Pt1 Se1 Te1 (No. 164), 2D slab, 3 ML by rev-vdW-DF2 => work function φ 5.26 eV
Ta8 V1 (100) (No. 139), t_film = 9.7 Å by r²SCAN => work function φ 3.82 eV